DFT results

Formula, Symmetry, Theory, Remark, Magnetic moment [μB per atom]
BaLiP, #194, r2SCAN, -, 0.00
LaRbCs2F6, #14, PBE, -, 0.00
AgMgCe, #189, PBE, -, 0.00
CuLaTe, #62, r2SCAN, -, 0.00
GdMg4Pd5, P4/m, r2SCAN, -, 0.00
BAsO3, #57, r2SCAN, -, 0.00
Ti3FeCu3NdO12, #148, r2SCAN+U, 4f moments left out, 0.10
MnRuCl6, R-3, r2SCAN+U, -, 0.00
SnCaSr2S4, #31, r2SCAN, -, 0.00
BeAgAsO4, #166, r2SCAN+rVV10, -, 0.00
La2PdH4O2, Cmce, r2SCAN, -, 0.00
SnIr2Hf2, #127, PBE, -, 0.00
NiY2BaO5, #71, r2SCAN+U, -, 0.00
MnSiF6 (manganese hexafluorosilicate), #148, r2SCAN+rVV10, -, 0.00
PdGeI4, #140, rev-vdW-DF2, -, 0.00
ordered AgBr0.5Cl0.5, #166, HSE06, -, 0.00
FeO5Se, #85, r2SCAN+U, -, 0.00
PtS (platinum monosulfide), #131, HSEsol, -, 0.00
IrNa4O5, #2, r2SCAN, -, 0.00
ReV2Br8, #12, r2SCAN+U, -, 0.00
CeB2C, #166, PBE, -, 0.00
Ca5Lu4O11, C2/m, r2SCAN, -, 0.00
NiTa7, #200, PBE, -, 0.00
N2S5Cl8O4, #5, r2SCAN+D4, -, 0.00
ZnCN2 (zinc carbodiimide), #43, r2SCAN+rVV10, -, 0.00
Ir4Lu3Ge4, #71, r2SCAN, -, 0.00
V2NaO4, #12, r2SCAN+U, the magnetic order is undecided, 0.43
As2O3 (diarsenic trioxide), #135, PBE, -, 0.00
AuNaSe, #63, r2SCAN, -, 0.00
InTlI2, #51, r2SCAN+rVV10, -, 0.00
KMnS2O8, #12, r2SCAN+U, -, 0.00
KCuPdF6, Pmmm, r2SCAN, -, 0.00